Calculated properties

ordered K0.5Na0.5Cl (space group Pmmn) by r2SCAN+rVV10 → theoretical minimum direct energy gap 5.59 eV